Computed values

| formula | symmetry | functional | remark | result |
|---|---|---|---|---|
| scheelite-type AgIO4 | - | HSE06 with spin–orbit coupling | - | intrinsic σ/τ along the a axis at 900 K 0.00081 ×10¹⁸ per Ω m s; undoped conductivity σ along lattice vector c divided by scattering time τ at 900 K 0.00073 ×10¹⁸ per Ω m s |
| orthorhombic AsBaCaMgP | #36 | r2SCAN with spin–orbit coupling | The undoped crystal's own electrons and holes change the coefficient by 10 μV/K or more up to 10¹⁸ per cm³ at 900 K, and the second set's often at heavier doping and lower temperature too. Those values hang on the gap, and on giving electrons and holes the same relaxation time. r2SCAN usually makes a gap too narrow. HSE06 gives these bands a gap of 1.29 eV | intrinsic conductivity per unit relaxation time (σ/τ) at T = 600 K 0.00017 ×10¹⁸ per Ω m s; intrinsic conductivity per unit relaxation time (σ/τ) at T = 900 K 0.0091 ×10¹⁸ per Ω m s |
| BaIn2Te4 | Cccm | r2SCAN with spin–orbit coupling | The undoped crystal's own electrons and holes change the coefficient by 10 μV/K or more up to 10¹⁸ per cm³ at 900 K, and the second set's often at heavier doping and lower temperature too. Those values hang on the gap, and on giving electrons and holes the same relaxation time. r2SCAN usually makes a gap too narrow. HSE06 gives these bands a gap of 1.40 eV | intrinsic σ/τ along the a axis at 600 K 0.00018 ×10¹⁸ per Ω m s; intrinsic σ/τ along the a axis at 900 K 0.010 ×10¹⁸ per Ω m s; relaxation-time-normalized electrical conductivity of the undoped crystal parallel to the b axis at 600 K 0.00013 ×10¹⁸ per Ω m s; relaxation-time-normalized electrical conductivity of the undoped crystal parallel to the b axis at 900 K 0.0074 ×10¹⁸ per Ω m s; undoped conductivity σ along lattice vector c divided by scattering time τ at 600 K 0.00014 ×10¹⁸ per Ω m s; undoped conductivity σ along lattice vector c divided by scattering time τ at 900 K 0.0077 ×10¹⁸ per Ω m s |
| monoclinic CeO6Ti2 | #15 | r2SCAN with spin–orbit coupling | - | intrinsic electrical conductivity in the most conductive direction divided by the relaxation time at 900 K 0.00060 ×10¹⁸ per Ω m s; undoped electrical conductivity over relaxation time along the second principal axis at 900 K 0.00035 ×10¹⁸ per Ω m s; σ3/τ (undoped, 900 K) 0.00029 ×10¹⁸ per Ω m s |